DFT results

crystal; space group; case; theory; remark; result
Zr(NMe2)4 adsorbed on a free monolayer of WS2; -; molecular adsorbate, areal density 0.72 nm⁻²; r²SCAN+rVV10; -; "q_ads (Bader, net) 0.08 e; vacuum level shift upon adsorption -0.23 eV"
amorphous In-Ga-Zn-O (In:Ga:Zn = 2:1:3); -; "Ga atom (bonded to 4 O; to 5 O without the defect; 3.08 Å from the defect) at interstitial H (charge +1; as a hydroxyl; nearest metals Zn at 2.4 Å, Ga at 2.4 Å, In at 2.4 Å, Zn at 2.6 Å and In at 2.7 Å)"; HSE06 on r²SCAN geometries; "such values missed their lab check; a learned potential made the glass; includes a lasting rearrangement of the glass"; quadrupole interaction constant C_Q of the ⁷¹Ga nucleus 15.9 MHz
gas-phase HI activation by Ir(CH2CHCH2)(CO)3 through oxidative addition to yield IrH(CH2CHCH2)I(CO)3; -; -; transition-state theory with Eckart tunneling on r²SCAN-D4//ωB97X-D3(BJ); "the same calculation in ωB97M-V missed its lab check on rates; part of the path wasn't followed, so the barrier may be higher; may be far slower at low pressure"; "log10 of the high-pressure-limit rate constant (cm³ molecule⁻¹ s⁻¹) at 100 °C -17.3; log10 of the high-pressure-limit rate constant (cm³ molecule⁻¹ s⁻¹) at 200 °C -16.4; log10 of the high-pressure-limit rate constant (cm³ molecule⁻¹ s⁻¹) at 300 °C -15.8; log10 of the high-pressure-limit rate constant (cm³ molecule⁻¹ s⁻¹) at 400 °C -15.4"
Ag; Fm-3m, no. 225; substitutional Zn on the Ag site at the 1/2⟨110⟩ edge dislocation, 1/2⟨110⟩(111) slip system, dislocation line along ⟨112⟩, one defect every 9.9 Å along the dislocation; r²SCAN on PBEsol geometries; this method missed its lab check; defect–dislocation interaction energy, with attraction counted as positive 0.14 eV
isolated Pd atom adsorbed at the B-type ledge of Hf(0001) (triangular microfacet geometry); -; -; transition-state theory on PBEsol; "the same calculation in r2SCAN+rVV10 missed its lab check on barriers; only a scale, as the barrier is under 3 kT"; "rate constant k(250 °C) per path for hops along the step's lower edge 7.7e+10 s⁻¹; rate constant k(400 °C) per path for hops along the step's lower edge 1.4e+11 s⁻¹"
Nb2N; P-31m, no. 162; Hf dissolved, rich limits from the elemental reference phases or the onset of spontaneous vacancy formation, neglecting secondary compound phases; RPBE on r²SCAN geometries; the same calculation in r2SCAN missed its lab check; "activation energy for Nb-vacancy-mediated diffusion at equilibrium under Nb-rich conditions, referenced to the most stable site 5.64 eV; equilibrium activation energy Q for diffusion via Nb vacancies in the N-rich limit, measured from its lowest-energy site 4.43 eV"
pristine wurtzite ZnO(10-10); -; "surface Zn atom (bonded to 2 O, and to 2 F of the adsorbate; level with the adsorbate-free surface's top heavy atom) beside the adsorbed product of the step WF5* → WF4* + F* (earlier: WF6 dissociates at its bond to F), θ = 0.75 nm⁻²"; r²SCAN+rVV10; the product may have lower forms; "shortest Zn-O bond distance 1.92 Å; max. Zn-O bond distance 1.95 Å; minimum Zn–F bond distance to the adsorbed species 1.90 Å; longest Zn–F bond length to the adsorbate 2.10 Å"
gaseous WO2(OtBu)2; -; name: bis(tert-butoxo)dioxotungsten; r²SCAN-D4//ωB97X-D3(BJ); not checked against measurements; "IP_vert 9.53 eV; adiabatic IE 9.35 eV; adiabatic electron affinity EA_ad 0.60 eV; VDE of the anion 1.68 eV"